{"formula": "InGaZnO4 with an amorphous structure", "case": "reaction Ga-O + HF → Ga-F + H-O of one molecule with one Ga-O bond, at one 2 Å bond picked for a low transition state, with the attacked Ga bonded to 5 O, and the leaving O to 2 Ga and 2 In at angles of 93°, 100° and 121° to the bond, in the product", "xc": "r2SCAN+rVV10", "remark": "a learned potential made the glass; other bonds change too; the molecule splits at another bond first; the attacked bond doesn't fully break", "Bader charge of the attacked Ga [e]": 1.98, "Bader charge of the leaving O [e]": -1.32, "Bader charge of the molecule's F [e]": -0.79, "Bader charge of the transferred H [e]": 0.65}
{"formula": "OH-terminated α-cristobalite SiO2(101) with 4.9 OH nm⁻² as single silanols", "case": "reaction O-SiH2I* + H → O-SiHI* + H2 (hydrogen abstraction by a radical; following O-H* + SiH2I2 → O-SiH2I* + HI; the grafted Si is bonded to one O of the surface), 1.63 nm² cell", "xc": "r2SCAN+rVV10", "remark": "not checked against measurements; no saddle was found", "activation barrier (from the start of the path) [eV]": 0.00, "overall barrier (largest rise from any state to a later one, desorption included) [eV]": 0.09}